Tb4HfAl15 (R-3m), Al migration by the vacancy mechanism, path: the easiest; r2SCAN on a learned potential's paths; migration barrier 0.56 eV
monoclinic hafnium oxide, sulfur–vacancy defect pair (SO–VO); hybrid DFT (HSE06) (remark: S_O–v_O(+8) is lower with its parts further apart; S_O–v_O(+8) has rearranged away from the named sites; S_O–v_O(+8) may not be converged; the host may rearrange around S_O–v_O(+8); S_O(+8) may not be converged; a level of S_O–v_O may be missing); binding energy (positive if they attract) (Fermi level at the host's own trapped hole's level) -2.49 eV
Mg3Te4Zn (P-43m), nitrogen-for-tellurium substitution (NTe), in the growth limit that most favours this defect; r2SCAN+rVV10 with HSE06 band edges (remark: further charges may be stable); formation energy with Fermi level in mid gap 1.53 eV
LaV2O6(IO3) (Pbcm), interstitial La, in equilibrium with the phases into which the crystal would decompose; r2SCAN with HSE06 band edges (remark: further charges may be stable); formation energy with Fermi level in mid gap 4.51 eV
AgRbSe4 (P212121), chlorine-for-selenium substitution (ClSe), 4a (0.19, 0.86, 0.1); r2SCAN+rVV10 with HSE06 band edges; zero phonon line (electron capture at charge 0) 1.01 eV; relaxation energy (electron capture at charge 0) 0.57 eV; mean phonon energy (electron capture at charge 0) 8 meV; lower bound on the Huang Rhys factor (electron capture at charge 0) 68.8; classical barrier to nonradiative capture (electron capture at charge 0) 0.08 eV; emission peak if radiative (electron capture at charge 0) 0.44 eV
AuHf2 (I4/mmm), (001) facet, a half layer of Au termination above Hf; DFT (r2SCAN); work function 4.52 eV
B2FO4Sb (P32), (11-20) facet, F termination above a half layer of O, B, BO, Sb, OF, SbB (out of SbB2), O, O, O (out of OF) and 2 O, from the bulk band edges; hybrid DFT (HSE06); electron affinity 2.48 eV
Al2Se2Te (I41md), tellurium antisite on the selenium site (TeSe), in the growth limit that most favours this defect; r2SCAN+rVV10 with HSE06 band edges (remark: further charges may be stable); formation energy with Fermi level at valence band top (charge +2) 0.94 eV; formation energy with Fermi level at valence band top (charge +1) 0.34 eV; formation energy with Fermi level at valence band top (charge 0) 0.14 eV; formation energy with Fermi level at valence band top (charge -1) 3.32 eV; formation energy with Fermi level at valence band top (charge -2) 6.34 eV; formation energy with Fermi level at valence band top (charge -3) 9.97 eV